{"formula": "Zn6S2Te3Se", "sg": "P1", "case": "at 2 GPa", "xc": "GLLB-SC", "calculated direct band gap [eV]": 2.126}
{"formula": "LiPSr", "sg": "P6₃/mmc, No. 194", "case": "same cell size and shape as SrLiAs", "xc": "optPBE-vdW", "B_0 [GPa]": 33}
{"formula": "La₂NiO₆V", "sg": "R3̄, No. 148", "case": "+1% biaxial strain in (0001), no Poisson relaxation", "xc": "r2SCAN", "remark": "not the ground state", "largest atomic spin magnetic moment [μB]": 1.627, "strain-induced change in total energy [meV/atom]": 2.812, "mean in-plane stress σ_∥ (positive = tensile) [GPa]": 4.177}
{"formula": "C₂GaSeTi₄", "sg": "P6̄m2, No. 187", "xc": "AM05", "electronic DOS in a window of about ±0.2 eV centered on the Fermi energy [states/eV per atom]": 0.273}
{"formula": "SiC", "sg": "P3m1", "case": "+0.75% shear strain between [11-20] and [0001]", "xc": "MVS", "optical absorption threshold at 10 per micron [eV]": 5.276, "reflectance at 589 nm [%]": 19.42, "real part of the complex refractive index at 589 nm": 2.576, "k at 589 nm": 0.000, "real part of the complex refractive index at 193 nm": 3.745, "k at 193 nm": 0.934, "experiment": "unstrained SiC (moissanite): refractive index 2.65 (single crystal, synthetic gemstone)"}
{"formula": "AlCa₂Ir₂", "sg": "Immm, No. 71", "case": "-0.75% uniaxial strain parallel to [001]", "xc": "r2SCAN", "longest Ir bond length in the first coordination shell [Å]": 2.608, "mean ε_trans [%]": 0.146}
{"formula": "ordered InP₀.₆Sb₀.₄", "sg": "Imm2, No. 44", "case": "biaxial ε_∥ = +1.5%, (001) plane", "xc": "r2SCAN", "unit-cell parameter a [Å]": 4.420, "cell parameter along the b axis [Å]": 22.21, "c [Å]": 6.027, "theoretical density [g cm⁻³]": 5.112, "avg. NN distance r_NN [Å]": 2.617, "shortest In–neighbor distance in the first coordination shell [Å]": 2.565}
{"formula": "O₄PdPtRb₂", "sg": "Amm2, No. 38", "case": "biaxial ε_∥ = -2.4%, (100) plane", "xc": "LDA", "volume [A^3/atom]": 19}
{"formula": "F₆HfNb", "sg": "Fm3̄m, No. 225", "xc": "LDA", "remark": "doubtful: it includes the strain energy of another functional's geometry", "formation energy per atom [eV per atom]": -3.1}
{"formula": "HfSe₆Zr₂", "sg": "P3̄1c, No. 163", "xc": "rev-vdW-DF2", "total energy minus that of the P3̄1m configuration in which 67% of pairs are unlike [meV/atom]": -0.018}
{"formula": "AgAu₂Ba₄Bi", "sg": "R3̄m, No. 166", "xc": "GAM", "electronic DOS in a window of about ±0.4 eV centered on the Fermi energy [states/eV per atom]": 0.612}
{"formula": "RuO4", "sg": "C2/c", "case": "+1.5% uniaxial strain along [100], other dimensions held", "xc": "r2SCAN+D3(BJ)", "median optical transition energy [eV]": 4.720, "strain-induced change in total energy [meV/atom]": 0.180, "uniaxial stress (tension positive) [GPa]": 0.490}